PdSe in R3m, neutral Se vacancy, 30-atom cell, Se-rich
functional: DFT-r2SCAN
defect formation enthalpy ΔH_f: 1.54 eV